* Sr₂ZnNbO₆ (C2/m, #12): r²SCAN first-neighbor distance r(Nb–O) 1.97 angstrom, first-neighbor distance r(Zn–O) 2.03 angstrom, first-neighbor distance r(Sr–O) 2.56 angstrom
* Ti₃Pt₂Ga₂ (C2/m, #12): r²SCAN nearest-neighbour Ga–Ga distance 2.45 angstrom, first-neighbor distance r(Pt–Ga) 2.56 angstrom, first-neighbor distance r(Ti–Pt) 2.58 angstrom, first-neighbor distance r(Ti–Ga) 2.79 angstrom
* LiGdTe₂ (R3̄m, #166): r²SCAN+rVV10 first-neighbor distance r(Li–Te) 3.04 angstrom, first-neighbor distance r(Gd–Te) 3.10 angstrom
* Sc2Rh5SnGe2 (P4/mbm): r²SCAN first-neighbor distance r(Rh–Ge) 2.45 angstrom, first-neighbor distance r(Sc–Ge) 2.70 angstrom, first-neighbor distance r(Rh–Sn) 2.76 angstrom
* CuGaZrSe₃ (Cmcm, #63): r²SCAN first-neighbor distance r(Cu–Se) 2.40 angstrom, first-neighbor distance r(Zr–Se) 2.72 angstrom, first-neighbor distance r(Ga–Se) 3.09 angstrom
* KNiPdBr₆ (C2, #5): r²SCAN+U+rVV10 first-neighbor distance r(Pd–Br) 2.48 angstrom, first-neighbor distance r(Ni–Br) 2.50 angstrom, first-neighbor distance r(K–Br) 3.20 angstrom
* Ru2ZrAl (P4/mmm): r²SCAN first-neighbor distance r(Ru–Al) 2.71 angstrom, first-neighbor distance r(Ru–Zr) 2.71 angstrom
* SrCaCoF₆ (P3̄1c, #163): r²SCAN+U first-neighbor distance r(Co–F) 2.05 angstrom, first-neighbor distance r(Ca–F) 2.25 angstrom, first-neighbor distance r(Sr–F) 2.44 angstrom
* cesium hydroselenate (CsHSeO₄) (P2₁/c, #14): r²SCAN first-neighbor distance r(H–O) 1.01 angstrom, first-neighbor distance r(Se–O) 1.62 angstrom, first-neighbor distance r(Cs–O) 3.10 angstrom
* MgIr (C2/m): r²SCAN nearest-neighbour Ir–Ir distance 2.62 angstrom, first-neighbor distance r(Mg–Ir) 2.69 angstrom
* Rb₂Sm₂ZrSe₆ (C2/m, #12): r²SCAN+rVV10 first-neighbor distance r(Zr–Se) 2.72 angstrom, first-neighbor distance r(Sm–Se) 2.90 angstrom, first-neighbor distance r(Rb–Se) 3.39 angstrom
* La2Pt4AgGe3 (P-4m2): r²SCAN first-neighbor distance r(Pt–Ge) 2.42 angstrom, first-neighbor distance r(Pt–Ag) 2.64 angstrom, first-neighbor distance r(La–Pt) 3.28 angstrom